First-principles data

| compound | symmetry | system | method | remark | result |
|---|---|---|---|---|---|
| scandium trialuminide (Al3Sc) | Pm-3m | randomly distributed Mo_Sc substitutional defects, Sc-site fraction 12%, overall site fraction 2.9/100, no phonons, direction-averaged | LDA + Kubo-Greenwood on PBEsol geometries | - | ρ_res 37.9 μΩ-cm; ρ_res/c (c = defect concentration) 13 μΩ cm per % of sites |
| non-crystalline W45Si30C25 | - | melt-quenched, static structure | PBEsol + Kubo-Greenwood | the same calculation in r2SCAN missed its lab check on glasses; some light atoms bonded to each other; not fully relaxed; a learned potential made the glass | residual dc resistivity 220 μΩ-cm |